Computed values

formula & symmetry & case & theory & result \\
\hline
Be3 Mg3 Se1 Te5 & No. 156 & - & SCAN+rVV10 & enthalpy of formation -0.70 eV per atom \\
Ag3 Cu2 Mn3 & No. 71 & - & PET-OMat-S (machine-learned potential) & lowest optical phonon frequency at Γ (imaginary shown as negative) 79.27 1/cm \\
Ba1 Ca1 In2 Rh4 & No. 10 & - & PBEsol+DMFT & calculated E_gap 0.00 eV \\
C7H7IN2O & No. 2 & - & r2SCAN+D3(BJ) & cell volume per atom 11.5 Å^3/atom \\
Al1 Ga1 In1 Te3 & No. 8 & - & HSE06+D3 & calculated E_gap 1.83 eV \\
Al1 Mg2 Rh1 & No. 194 & - & PET-OMat-S (machine-learned potential) & polycrystalline shear modulus in the Voigt-Reuss-Hill approximation 37.85 GPa; aggregate Young's modulus Y (VRH) 98.54 GPa; elastic modulus C11 149.8 GPa; elastic modulus C12 81.47 GPa; elastic modulus C13 55.46 GPa; elastic modulus C33 94.32 GPa \\
Ga2 Se2 Te1 & No. 109 & +0.75% biaxial strain in the (001) plane & DFT-LDA & average electron effective mass 0.34 m_e \\
Fe3 Mn2 Ni6 Pd1 & No. 25 & - & MACE-MPA-0 (machine-learned potential) & enthalpy of formation -0.02 eV per atom \\